First-principles data

Compound & Method & Remark & Result \\
\hline
amorphous (La$_2$O$_3$)$_{0.237}$(ZrO$_2$)$_{0.473}$(Y$_2$O$_3$)$_{0.153}$(Ta$_2$O$_5$)$_{0.137}$ & r2SCAN+rVV10 & a learned potential made the glass & dens. 6.215 g/cm3; Young modulus 109.499 GPa; average cation coordination number 6.512; mean bond length 2.270 Å; ΔE$_f$ -3.638 eV/atom \\
amorphous Sb22Ge8S70 & r2SCAN+rVV10 & a learned potential made the glass & dens. 3.314 g/cm3; Young modulus 15.452 GPa; mean coordination number (MCN) 2.440; mean bond length 2.357 Å; ΔE$_f$ -0.155 eV/atom \\